First-principles data

[transition-state theory on r2SCAN+rVV10 (no better than guessing on published processes)] bare Cu(111) versus amorphous Ta2O5 with 4.7 OH per nm², initial uptake of HfCl4 after the inhibitor trimethoxy(propyl)silane (100 Pa; a full layer wherever it stays), precursor at 10 Pa (remark: this method missed its lab check on sticking probabilities; first steps on ideal surfaces, not a film's selectivity; one patch of a glass that a learned potential made; the limits are for a further step that takes 1 s or no time; the slab has a lower form; this approach missed its lab check on selectivity; uptake on Ta2O5 may be too high): minimum log10 ratio of the uptake rate on Cu(111) to that on Ta2O5 at 150 °C = -3.0, minimum log10 ratio of the uptake rate on Cu(111) to that on Ta2O5 at 250 °C = -5.5, upper bound of log_10(r_Cu(111)/r_Ta2O5), r = uptake rate, at 150 °C = 0.0, upper bound of log_10(r_Cu(111)/r_Ta2O5), r = uptake rate, at 250 °C = 0.0